formula	symmetry	case	method	remark	result
amorphous In-Ga-Zn oxide (In:Ga:Zn = 3:1:1)	-	O atom (bonded to 3 In; 2.60 Å from the defect) at an O vacancy (charge +2; the missing O was bonded to 1 In and 2 Ga; nearest metals Ga at 2.1 Å, Ga at 2.2 Å, In at 2.8 Å, In at 3.4 Å and In at 3.5 Å)	r²SCAN	not checked against measurements; a learned potential made the glass; without the cell's charged background, about 0.2 eV higher per unit of positive charge; with the core hole its sign may differ	initial-state oxygen 1s core-electron binding energy minus its mean value in the film without defects -0.67 eV; initial-state ΔBE(O 1s) vs. the same atom without the defect 0.26 eV
dimolybdenum nitride	I4₁/amd	interstitial Cr diffusion	optB86b-vdW on r2SCAN geometries	not checked against measurements; the host's order may not be its lowest; the perfect host can distort, which makes this less sure	migration barrier Em (∥ [001]) 0.19 eV; activation energy for migration in three dimensions 0.31 eV; dissolution energy of Cr at the rate-limiting saddle point (reference: bulk chromium) 4.59 eV
(101) face of α-cristobalite SiO₂, hydroxylated with 4.9 single silanols per nm², then loaded with 2.5 HF per nm²	-	one impact of a neutral 25 eV Ar atom, polar angle 0°, aim 0.1 Å from highest Si, trajectory clearing F at 0.4 Å above the top by 0.65 Å and Si at 1.1 Å below the top by 0.10 Å, T_slab = 0 K, at F_max on the projectile	r2SCAN+rVV10 on r2SCAN geometries	not checked against measurements; one trajectory, not a mean	potential energy U, with U = 0 for the slab at rest and the projectile infinitely far away 8.08 eV
inward diffusion of F at the Si-terminated Mo3Si(110) surface	-	the most weakly bound atom of an adsorbed layer of 10.3 F atoms/nm² (7 per cell), with the others left on the surface, from its most stable site on the surface to that up to 2.15 Å deep	BEEF-vdW on rescaled rev-vdW-DF2 geometries	not checked against measurements; metastable, as a structure with another adatom moved lies lower; the saddle leads to a state with another adatom moved	overall activation energy (no ZPE) 5.13 eV
the transition state of the gas-phase abstraction Rh(acac)3 + CH3 → Rh(CH3C(O)CHC(CH2)O)(acac)2 + CH4	-	doublet path; acac: acetylacetonate	ωB97X-D3(BJ)	-	C-H distance (breaking bond) 1.30 Å; Mayer bond order (MBO) of the C–H bond being broken 0.56; d(C–H) of the forming bond 1.40 Å; BO_Mayer(C–H) of the forming bond 0.49
In-Ga-O in the amorphous phase (In:Ga at. ratio 3:1)	-	In atom (neighbours O at 2.06, 2.16, 2.23 and 2.27 Å; H at 1.87 Å; nearest metal In at 3.13 Å; 1.87 Å from the defect) at an O vacancy with one H 2.3 Å away (charge -1; as H on metal; the missing O was bonded to 3 In; the metals nearest to the vacant site are In at 1.3 Å, In at 2.0 Å, In at 2.5 Å, In at 3.7 Å and In at 3.8 Å)	r2SCAN ΔSCF	not checked against measurements; a learned potential made the glass; the structure isn't a minimum in HSE06; it may ionize in a larger cell; metals trap two of the electrons, and in HSE06 such forms are almost never as stable as charge +1; without the cell's charged background, about 0.2 eV higher per unit of positive charge	In 3d binding energy relative to the average for indium in the defect-free film 0.06 eV
antiferrodistortive strontium titanate	-	Ag_Ti center, charge -2, spin 1/2, about Ci symmetry, nucleus: Ti with 6 O at 1.80 to 2.02 Å, 3.89 Å from the atom with the most spin, mean of 2 alike	r2SCAN on HSE06 geometries	some of the distortion may be the host's own	net unpaired spin inside the atomic Voronoi polyhedron 0.012 electrons
an intermediate of the gas-phase insertion MoO2Br2 + SiHCl → MoO2(SiHBrCl)Br	-	singlet, with both the old and the new bonds	PW6B95-D3(BJ)//ωB97X-D3(BJ)	not checked against measurements	298 K enthalpy referenced to the isolated reactants -150.8 kJ/mol
5-layer stack of InSe in AbbA BccB AbbA CaaC AbbA stacking	-	stacking listed bottom to top, anions in uppercase	r2SCAN+rVV10	not checked against measurements	mean on-site electrostatic potential of layer 2 with respect to that of layer 1 (layers labeled from the bottom) 12.1 mV; interlayer electron transfer from layer 1 up to layer 2 0.22 ×10¹² cm⁻²; mean on-site electrostatic potential of layer 3 with respect to that of layer 2 (layers labeled from the bottom) 2.8 mV; interlayer electron transfer from layer 2 up to layer 3 -0.34 ×10¹² cm⁻²; mean on-site electrostatic potential of layer 4 with respect to that of layer 3 (layers labeled from the bottom) 0.7 mV; interlayer electron transfer from layer 3 up to layer 4 -0.31 ×10¹² cm⁻²
SiH₃Cl* on acac-precovered NiSi(111) (mixed Ni–Si termination, 1.9 acac ligands/nm²)	-	1.54 nm² cell, acac: acetylacetonate	optB88-vdW//rev-vdW-DF2	the same calculation in rev-vdW-DF2 missed its lab check on clean surfaces; the clean surface's cell may differ in width	adsorption energy difference from the bare surface (positive if weaker) -0.15 eV
aqueous Si(CH₃)(OH)₂-NHSiH₃ + H₂F₃⁻ reaction (Si–N cleavage, SiCN cluster model)	-	with 3 extra explicit water molecules and 1 M etchant, via an associative route	r2SCAN-D4/SMD//B3LYP-D4	this method missed its lab check; ωB97M-V's Si-N barriers are far below those from measured etch rates	maximum Gibbs energy rise from the reactants or any minimum to a later transition state at 25 °C 49.9 kJ/mol; decadic logarithm of the Eyring–Polanyi rate per bond in s⁻¹ at 25 °C with etchant at 1 mol dm⁻³ 4.0
quartz-type germanium dioxide	-	interstitial Ru diffusion, path: the lowest for long-range travel along one line, charge +1	r²SCAN	the supercell may bias an open shell's anisotropy; not checked against measurements	migration energy Em at ΔV/V0 = -1.5% (hydrostatic) 0.243 eV; migration energy Em at ΔV/V0 = +1.5% (hydrostatic) 0.188 eV; activation energy for migration under -2% biaxial strain in the (001) plane 0.301 eV; activation energy for migration under +2% biaxial strain in the (001) plane 0.125 eV; diffusion barrier for the most favourable orientation under uniaxial [100] loading, strain -1% 0.263 eV; diffusion barrier for the most favourable orientation under uniaxial [100] loading, strain +1% 0.192 eV